When an O atom (bonded to 1 In, 1 Ga and 1 Zn at 1.88 to 2.12 Å) in InGaZnO4 (amorphous, quench rate = 3 K/ps) (quenched, defect-free, sample ID 5) is calculated with r2SCAN with semicore states (remark: such values missed their lab check; a learned potential made the glass), the ¹⁷O quadrupolar coupling constant C_Q is 4.14 MHz.